Calculated properties

1. Ta3Ag [Pm-3n]: r²SCAN B0 195 GPa
2. XeBr₄ [No. 87], at 4 gigapascals: r2SCAN+D3(BJ) B0 23 GPa
3. MgY₂Te₄ (magnesium yttrium telluride) [No. 166], constrained to the MgBi₂Te₄ lattice: r2SCAN+D3(BJ) B0 29 GPa
4. Rb2UO4 [Cmmm]: GGA-PBEsol B0 38 GPa
5. Ni5Al3 [P3m1]: PET-OMat-S (machine-learned potential) B0 146 GPa
6. Ba₂OsP₂ (barium osmium phosphide) [No. 139]: MACE-MPA-0 (machine-learned potential) B0 37 GPa
7. Cd₂HgS₂Te [No. 8]: Stillinger-Weber (force field) B0 55 GPa
8. Ag2CdGeSSe3 [Cm]: PET-OMAD-S+D3(BJ) (machine-learned potential) B0 57 GPa